Simulation summary

PET-OMAD-S (machine-learned potential) run on PbCdSnSe3 (P3m1) finished: bulk modulus K = 55 GPa
PET-OMat-S (machine-learned potential) run on TiCo7 (P-6m2) finished: bulk modulus K = 165 GPa
rVV10 run on C12H16Cl2AgN4O8 (P-1) finished: bulk modulus K = 19 GPa
r2SCAN+D3(BJ) run on Ga6Te2Se3S (P3m1) finished: bulk modulus K = 31 GPa
MACE-MPA-0 (machine-learned potential) run on SrGaP2O8 (C2/m) finished: bulk modulus K = 63 GPa
r2SCAN run on Be8HfTa3 (Fmmm) finished: bulk modulus K = 166 GPa
PET-OMat-S (machine-learned potential) run on InAl3N3P (Cm) finished: bulk modulus K = 100 GPa
SevenNet-0 (machine-learned potential) run on Y3PdNiCuAl3 (P-6) finished: bulk modulus K = 87 GPa
PET-OMat-S (machine-learned potential) run on Rh4NiAg5 (P3m1) finished: bulk modulus K = 140 GPa
PBEsol run on Hf7AlN2 (Fm-3m), on the lattice of Ti7AlN2 finished: bulk modulus K = 352 GPa
PET-OMAD-S+D3(BJ) (machine-learned potential) run on Ca4Cd2As2BiSb (Cm) finished: bulk modulus K = 46 GPa
SevenNet-0 (machine-learned potential) run on ZrFe6P4 (P-6m2) finished: bulk modulus K = 169 GPa
PBEsol run on TaW4Co4 (I4/mmm), on the lattice of TaW4Mo4 finished: bulk modulus K = 121 GPa
r2SCAN run on ZrCr3Al2C2 (P3m1) finished: bulk modulus K = 174 GPa
SevenNet-l3i5 (machine-learned potential) run on CaGaAsO (P63mc) finished: bulk modulus K = 55 GPa
PET-MAD-S 1.6 (machine-learned potential) run on ZrIn6 (Fm-3m) finished: bulk modulus K = 50 GPa
PET-MAD-S 1.6 (machine-learned potential) run on In2Ga2Al3Sb7 (R3m) finished: bulk modulus K = 47 GPa
PBEsol run on BaPdPt2O6 (Cmmm) finished: bulk modulus K = 183 GPa
r2SCAN run on KLuTe2 (P6_3/mmc) finished: bulk modulus K = 31 GPa
LDA run on Ba2SrTlO (P4/mmm) finished: bulk modulus K = 44 GPa
EAM (force field) run on Pd3PtNi6 (Cm), Cm order with 41% unlike pairs finished: bulk modulus K = 171 GPa
MACE-MPA-0 (machine-learned potential) run on Ru3Ir2Ni2 (R-3m) finished: bulk modulus K = 281 GPa
SevenNet-l3i5 (machine-learned potential) run on ScBiIn2O6 (P-6m2) finished: bulk modulus K = 137 GPa
WC run on ordered Mg0.5Zn0.5Se (P4/mmm) finished: bulk modulus K = 75 GPa